Relaxed structures from a DFT study of Zn at the Σ7 (321)[-111] symmetric tilt grain boundary in fcc Cu

They can include metastable forms and reference structures, such as a clean host or a free molecule. Learned potentials proposed many of the starting structures, and made any amorphous part.

A bicrystal and its third vector (Cu199Zn), relaxed in r2SCAN:
200
Lattice="8.2576 -3.8621 0.0101 8.2576 7.7243 0.0066 0.0264 -0.0073 24.4755" pbc="T T T"
Cu 5.233 -0.895 0.659
Cu 11.426 -0.895 0.676
Cu 9.362 2.967 0.665
Cu 15.555 2.967 0.675
Cu 3.298 0.563 1.047
Cu 9.491 0.562 1.063
Cu 7.427 4.425 1.054
Cu 13.621 4.425 1.063
Cu 9.491 -2.149 1.685
Cu 7.427 1.713 1.673
Cu 13.62 1.713 1.684
Cu 11.556 5.575 1.674
Cu 5.364 3.099 1.847
Cu 9.494 6.96 1.847
Cu 7.429 -0.764 1.858
Cu 11.558 3.098 1.857
Cu 7.429 -3.174 2.515
Cu 5.365 0.689 2.504
Cu 11.558 0.688 2.522
Cu 9.494 4.551 2.51
Cu 5.385 -1.776 3.021
Cu 3.32 2.086 3.013
Cu 9.513 2.086 3.028
Cu 7.449 5.948 3.018
Cu 3.285 -0.408 3.423
Cu 9.478 -0.408 3.44
Cu 7.414 3.454 3.429
Cu 13.607 3.454 3.439
Cu 1.234 0.924 3.956
Cu 7.427 0.925 3.969
Cu 5.362 4.786 3.962
Cu 11.556 4.786 3.971
Cu 7.436 -1.528 4.405
Cu 5.372 2.333 4.396
Cu 11.565 2.334 4.405
Cu 9.501 6.196 4.395
Cu 5.355 -0.14 4.899
Cu 11.549 -0.14 4.917
Cu 9.484 3.722 4.905
Cu 15.677 3.722 4.916
Cu 3.298 1.232 5.383
Cu 9.492 1.232 5.397
Cu 7.427 5.093 5.386
Cu 13.62 5.094 5.395
Cu 3.294 -1.254 5.826
Cu 9.488 -1.253 5.844
Cu 7.423 2.608 5.834
Cu 13.616 2.609 5.843
Cu 1.234 0.112 6.327
Cu 7.428 0.114 6.339
Cu 5.363 3.973 6.334
Cu 11.556 3.975 6.342
Cu 7.419 -2.357 6.823
Cu 5.355 1.506 6.818
Cu 11.549 1.506 6.833
Cu 9.483 5.367 6.821
Cu 5.359 -0.962 7.288
Cu 3.296 2.901 7.282
Cu 9.489 2.902 7.295
Cu 7.425 6.76 7.285
Cu 3.297 0.392 7.774
Cu 9.492 0.396 7.786
Cu 7.426 4.256 7.777
Cu 13.619 4.256 7.784
Cu 9.481 -2.096 8.22
Cu 7.418 1.768 8.21
Cu 13.611 1.766 8.22
Cu 11.542 5.629 8.209
Cu 7.426 -0.72 8.734
Cu 5.363 3.139 8.74
Cu 11.556 3.138 8.745
Cu 9.491 6.998 8.738
Cu 7.399 -3.164 9.273
Cu 5.334 0.703 9.275
Cu 11.532 0.706 9.292
Cu 9.461 4.564 9.277
Cu 5.362 -1.769 9.623
Cu 3.308 2.097 9.621
Cu 9.502 2.097 9.637
Cu 7.436 5.959 9.63
Cu 3.286 -0.502 10.157
Cu 9.486 -0.497 10.158
Cu 7.418 3.364 10.157
Cu 13.608 3.361 10.162
Cu 1.219 0.912 10.542
Cu 7.411 0.927 10.559
Cu 5.349 4.783 10.551
Cu 11.527 4.777 10.557
Cu 5.476 2.391 11.448
Cu 9.599 6.248 11.449
Zn 7.539 -1.469 11.514
Cu 11.67 2.391 11.46
Cu 5.3 -0.185 11.713
Cu 11.513 -0.184 11.724
Cu 9.442 3.67 11.713
Cu 15.627 3.664 11.734
Cu 3.32 1.238 11.812
Cu 9.52 1.229 11.829
Cu 7.454 5.088 11.82
Cu 13.618 5.087 11.823
Cu 1.002 0.882 12.905
Cu 7.188 0.888 12.919
Cu 5.128 4.742 12.905
Cu 11.313 4.737 12.914
Cu 2.953 -0.574 13.275
Cu 9.162 -0.551 13.332
Cu 7.079 3.292 13.293
Cu 13.27 3.29 13.305
Cu 5.012 -1.732 13.919
Cu 2.955 2.134 13.911
Cu 9.143 2.134 13.927
Cu 7.077 5.995 13.915
Cu 7.071 -3.12 14.116
Cu 5.006 0.746 14.096
Cu 11.208 0.753 14.112
Cu 9.134 4.609 14.098
Cu 7.076 -0.702 14.77
Cu 5.015 3.16 14.754
Cu 11.205 3.161 14.766
Cu 9.142 7.019 14.752
Cu 9.121 -2.099 15.275
Cu 7.056 1.763 15.261
Cu 13.251 1.764 15.272
Cu 11.183 5.625 15.257
Cu 2.96 0.392 15.665
Cu 9.154 0.399 15.693
Cu 7.091 4.256 15.674
Cu 13.283 4.257 15.686
Cu 5.013 -0.94 16.198
Cu 11.206 -0.938 16.215
Cu 9.143 2.925 16.206
Cu 15.336 2.922 16.216
Cu 7.068 -2.348 16.646
Cu 5.003 1.514 16.633
Cu 9.133 5.376 16.64
Cu 11.198 1.516 16.652
Cu 0.891 0.126 17.143
Cu 7.083 0.127 17.163
Cu 5.02 3.988 17.151
Cu 11.214 3.99 17.16
Cu 2.949 -1.246 17.623
Cu 9.141 -1.246 17.643
Cu 7.077 2.616 17.631
Cu 13.271 2.617 17.642
Cu 2.951 1.239 18.07
Cu 9.145 1.24 18.09
Cu 7.081 5.101 18.078
Cu 13.274 5.102 18.089
Cu 5.012 -0.127 18.571
Cu 11.206 -0.126 18.589
Cu 9.142 3.736 18.579
Cu 15.335 3.735 18.589
Cu 7.084 -1.52 19.078
Cu 5.02 2.342 19.066
Cu 11.214 2.343 19.077
Cu 9.15 6.205 19.066
Cu 9.144 -2.915 19.541
Cu 7.079 0.948 19.533
Cu 13.273 0.948 19.541
Cu 11.209 4.81 19.531
Cu 2.949 -0.408 20.014
Cu 9.142 -0.408 20.033
Cu 7.078 3.454 20.021
Cu 13.272 3.454 20.032
Cu 2.957 2.08 20.447
Cu 5.022 -1.782 20.459
Cu 9.151 2.08 20.466
Cu 7.087 5.942 20.454
Cu 7.078 -3.153 20.985
Cu 5.013 0.71 20.975
Cu 11.207 0.71 20.992
Cu 9.142 4.572 20.982
Cu 7.104 -0.716 21.532
Cu 5.039 3.146 21.52
Cu 11.233 3.146 21.531
Cu 9.169 7.008 21.521
Cu 9.133 -2.109 21.883
Cu 7.069 1.753 21.873
Cu 13.262 1.753 21.883
Cu 11.198 5.615 21.873
Cu 2.959 0.483 22.394
Cu 9.153 0.483 22.412
Cu 7.088 4.345 22.401
Cu 13.282 4.345 22.412
Cu 5.028 -0.935 22.786
Cu 11.221 -0.935 22.802
Cu 9.157 2.927 22.792
Cu 15.351 2.927 22.802
Cu 6.977 -2.401 23.668
Cu 4.913 1.461 23.658
Cu 11.106 1.462 23.674
Cu 9.043 5.323 23.665
Cu 0.941 0.176 23.943
Cu 5.069 4.038 23.949
Cu 7.134 0.176 23.96
Cu 11.264 4.039 23.96
Cu 2.927 -1.245 24.062
Cu 9.12 -1.246 24.079
Cu 7.055 2.617 24.068
Cu 13.249 2.616 24.078
